bare Si0.5Ge0.5(100), with buckled dimers (p(2×2)), reaction Ge2H6 → GeH2(GeH3)* + H*, 1.22 nm² cell, gas at 10 Pa / transition-state theory on r2SCAN+rVV10 (remark: this method missed its lab check on sticking probabilities; a lower path may exist; one random arrangement of the alloy) / Arrhenius activation energy Ea with the adsorbed state as initial state, T = 250 °C 0.17 eV / log10 of the prefactor of the reaction from the adsorbed state in s⁻¹ at 250 °C 11.6 / log10 of the first-order rate constant for reaction of the adsorbed species, in s⁻¹, at 250 °C 10.0 / common logarithm of the rate coefficient for the reverse process (per second) at 250 °C -3.2 / log10 of forward reaction events per site per second at 250 °C, disregarding the reverse reaction 3.9
MgO (Fm-3m), interstitial Ni, in the growth that favours it most, with chemical potentials relative to the elements of 0 eV for Ni / r2SCAN with HSE06 band edges (remark: a lower state may be missing; an unsure finite-size correction; not checked against measurements) / E_form at the VBM (q = +3) 1.61 eV
α-quartz SiO2 (P3221), Ge on Si's site next to interstitial Na, charge +1, atom: Ge with 4 O at 1.73 to 1.76 Å, part of the defect / PBEsol ΔSCF on r2SCAN geometries (remark: such values missed their lab check) / Ge 2p binding energy minus that of germanium substituting for silicon in charge state 0 0.94 eV
gas-phase dissociative ionization e⁻ + InF3(SMe2) → InF2(SMe2)⁺ + F + 2 e⁻ / ωB97M-V//ωB97X-D3(BJ) (remark: not checked against measurements) / thermodynamic energy threshold E_thr at 0 K 11.95 eV
dissociation of adsorbed C2H4 into 2 adsorbed CH2 on the Al/Rh-terminated RhAl(110) surface / RPBE//rev-vdW-DF2 (remark: not checked against measurements) / reaction energy E_rxn, non-interacting separate adsorbates 1.47 eV
initially clean amorphous Al2O3 after adsorption of 5.4 HF/nm², lateral cell area of 1.11 nm² / r2SCAN+rVV10 (remark: a rebuilt layer, which a real surface needn't reach; one patch of a glass that a learned potential made; the slab may be too thin) / mean net atomic charge (Bader) of added H with 1 O neighbors 0.63 e / average H–O bond length of added H bonded to 1 O 0.975 Å
antipolar orthorhombic (Pbca) ZrO2 with Y on 12.5% of the cation sites and compensating vacancies on 3.12% of the O sites, with the dopants filling adjacent cation planes in turn, normal to the polar phase's b axis, Zr28Y4O62 periodic cell, no epitaxial constraint, relaxed lattice / HSE06 on r2SCAN+rVV10 geometries (remark: not checked against measurements; the polar phase is strongly distorted) / highest occupied level relative to that of the polar Pca2_1 phase, aligned at the anions -0.04 eV / conduction band minimum relative to that of the polar Pca21 phase (aligned at the anions) -0.15 eV
amorphous In-Ga mixed oxide with a molar In-to-Ga ratio of 2:1, O atom (bonded to 3 In; 2.70 Å from the defect) at interstitial H (charge -1; as H on metal; nearest metals In at 1.9 Å, In at 1.9 Å, In at 2.8 Å, In at 3.0 Å and In at 3.3 Å) / HSE06 on r2SCAN geometries (remark: such values missed their lab check; a learned potential made the glass; usually not the lowest form at this charge; includes a lasting rearrangement of the glass) / oxygen-17 quadrupolar coupling C_Q 5.98 MHz
the aqueous cleavage of the Sb-O bond of Sb(OH)2-OSb(OH)2 (a cluster model of the native oxide of a III-V compound of Sb) by water, 3 further explicit waters, in pure water, associative path / r2SCAN-D4/SMD//B3LYP-D4 (remark: this method missed its lab check) / Gibbs free energy change from the separated reactants to the product complex at 25 °C 10.0 kJ/mol
In-Ga-Zn oxide (amorphous, 1:3:6 metal atomic ratio), O atom (bonded to 4 Zn; 3.68 Å from the defect) at an O vacancy (charge 0; the missing O was bonded to 1 Ga and 3 Zn; nearest metals Ga at 1.6 Å, Zn at 1.6 Å, Zn at 1.9 Å, Zn at 2.5 Å and Zn at 3.3 Å) / r²SCAN (remark: such values missed their lab check; a learned potential made the glass) / oxygen-17 quadrupolar coupling C_Q 2.31 MHz / electric field gradient asymmetry parameter 0.85
Si(100)-(2×1), with one Cl on each dimer atom, reaction GeCl4 → GeCl3* + Cl* (opening one of the surface's Si-Si bonds), 1.18 nm² cell / rev-vdW-DF2//r2SCAN+rVV10 (remark: r2SCAN+rVV10 missed its lab check on barriers; a higher saddle may lie on the way; its electronic state is in doubt; the saddle covers only part of the step) / energy barrier with respect to the adsorbed state 1.91 eV / transition-state energy relative to the separated reactants 1.64 eV
GaAs, nearest-neighbor H(i)–H(i) pair, minimum-energy configuration at every charge state / HSE / algebraically smallest eigenvalue of Pij, the elastic dipole tensor, in the 0 charge state (positive if the crystal expands) 2.2 eV / median of the three elastic dipole tensor eigenvalues for the defect with charge 0 (positive when the crystal tends to expand) 2.8 eV / largest principal value of the elastic dipole tensor in charge state 0 (positive for lattice expansion) 2.8 eV
ZnInGaO4 (No. 160), point defect As(In), ordered structure, neutral defects, concentration 1 × 10²⁰ cm⁻³, directionally averaged / r2SCAN + T-matrix and Boltzmann transport (remark: this method missed its lab check; the real, disordered material conducts heat much less well) / lattice thermal conductivity at 300 K with a boundary scattering length of 20 nm 5.02 W/m·K / lattice thermal conductivity at 300 K with a boundary scattering length of 100 nm 8.48 W/m·K / lattice thermal conductivity at 300 K with a boundary scattering length of 1000 nm 14.3 W/m·K
gas-phase EI fragmentation AsBr3 + e⁻ → [AsBr2]⁺ + Br + 2e⁻ / PBE0-D3(BJ)//ωB97X-D3(BJ) (remark: not checked against measurements) / thermodynamic energy threshold E_thr at 0 K 10.98 eV
one W atom on free-standing monolayer 1H-WS2 with a vacancy of one W and three of its S neighbours (cut from the upper face), adatom site after deposition from below / r2SCAN+rVV10 (remark: this method missed its lab check) / height above the mid-plane of the sheet -0.15 Å
4H-SiC (P63mc), F on C's site next to a vacancy of C, 4H polytype, charge +2, spin 1/2, on the quasi-cubic site of C and the quasi-cubic site of C, about C1 symmetry, nucleus: Si with 3 C at 1.87 to 1.90 Å and 1 Si at 2.65 Å, with the most spin / HSE / site spin magnetisation (Voronoi-cell integration) 0.261 electrons / spin-up minus spin-down s occupation in the atom's PAW sphere 0.028 electrons / p contribution to the site's PAW-sphere spin magnetisation 0.100 electrons / d-projected spin magnetization within the atom's PAW sphere 0.007 electrons